## Ag2FeSnS4 (Fmm2, no. 42), tin-site germanium, 1 in 4
HSE06 results
remark: doubtful: it includes the strain energy of another functional's geometry
substitution energy E_sub: 0.1 eV

## SrPtAgGa2 (Cmme, no. 67), silver-site lithium, 1 in 6
PBEsol results
substitution energy E_sub: 0.1 eV

## Ti2Pd3 (C2/m, no. 12), palladium-site aluminum (next to 7 Pd and 5 Ti), 1 in 18
rMS-RPBEl results
remark: doubtful: it includes the strain energy of another functional's geometry
substitution energy E_sub: 0.1 eV

## Ba2CdSe3 (Pnma), In substituting for Cd, 1 in 8
r2SCAN results
remark: doubtful
substitution energy E_sub: 0.9 eV

## Cu3AsS4 (P-43m, no. 215), arsenic-site molybdenum, 1 in 4
PET-MAD-S 1.6 (machine-learned potential) results
substitution energy E_sub: -1.7 eV

## Mo3VSeTe7 (P3m1, no. 156), tellurium-site arsenic (site 6 of 7), 1 in 21
LDA results
remark: doubtful: it includes the strain energy of another functional's geometry
substitution energy E_sub: 0.6 eV

## MgAl2O4 (I4_1/amd, no. 141), aluminum-site silver, 1 in 8
r2SCAN results
substitution energy E_sub: 9.4 eV

## pyrochlore Sc2Mn2O7, scandium-site titanium, 1 in 8
TM results
remark: doubtful: it includes the strain energy of another functional's geometry
substitution energy E_sub: 2.0 eV

## Ba2Pt5Si (I4mm, no. 107), silicon-site lead, 1 in 4
optB88-vdW results
remark: doubtful: it includes the strain energy of another functional's geometry
substitution energy E_sub: 1.8 eV

## Ba3Y4O9 (R3, no. 146), yttrium-site potassium (site 2 of 4), 1 in 8
MACE-MPA-0+D3(BJ) (machine-learned potential) results
remark: doubtful
substitution energy E_sub: 7.7 eV

## LiNbO3-type ZnSnO3, zinc-site magnesium, 1 in 8
r2SCAN results
substitution energy E_sub: -2.8 eV

## PdAl (P213), Ge substituting for Pd, 1 in 16
HSE06 results
remark: doubtful
substitution energy E_sub: 2.7 eV

## Au8In3 (C2/m, no. 12), indium-site cadmium (next to 11 Au and 1 In), 1 in 9
PBEsol results
substitution energy E_sub: 0.0 eV

## Ta2NbIr (P4_2/mmc, no. 131), iridium-site platinum, 1 in 8
r2SCAN results
substitution energy E_sub: 0.2 eV

## InAl2N2P (Cm, no. 8), nitrogen-site arsenic (site 3 of 4), 1 in 12
PBEsol results
substitution energy E_sub: 1.6 eV

## AgCu2PS4 (Pmn21), Se substituting for S (site 1 of 3), 1 in 16
PBEsol results
substitution energy E_sub: 0.4 eV